First-principles data

Within LAK on r2SCAN geometries, an H atom (neighbours Zn at 1.61 Å (which has 3 O), Zn at 2.21 Å (4 O), In at 2.34 Å (6 O); nearest O at 2.34 and 2.52 Å) at an O vacancy with one H 4.3 Å away (charge 0; as H on metal; the missing O was bonded to 2 In and 2 Zn; the metals nearest to the vacant site are Zn at 1.9 Å, In at 2.1 Å, Zn at 2.2 Å, Zn at 2.6 Å and Zn at 3.2 Å) in amorphous In-Ga-Zn oxide (In:Ga:Zn = 1:1:2) (remark: not checked against measurements; a learned potential made the glass; it may ionize in a larger cell; this form is never the stable one in HSE06) is found to have an isotropic ¹H hyperfine coupling of 27.3 MHz, a principal ¹H hyperfine value (smallest in size) of 26.5 MHz, a principal ¹H hyperfine value (middle in size) of 26.6 MHz and a principal ¹H hyperfine value (largest in size) of 28.8 MHz. Si$_3$H$_8$* dissociation to SiH$_3$SiHSiH$_3$* and H* on the Ni/Si-terminated NiSi(111) surface at a preadsorbed Cl coverage of 6.9 nm⁻² (lateral cell area: 1.16 nm²) was studied in harmonic transition-state theory on rev-vdW-DF2 (remark: this method missed its lab check on clean surfaces' barriers; an adsorbed state may be short-lived; no saddle was found on the path), where its log10 of the forward rate constant in s⁻¹ (200 °C) equals 3.3, its log10 of the forward rate constant in s⁻¹ (300 °C) equals 4.9 and its log10 of the forward rate constant in s⁻¹ (400 °C) equals 6.0.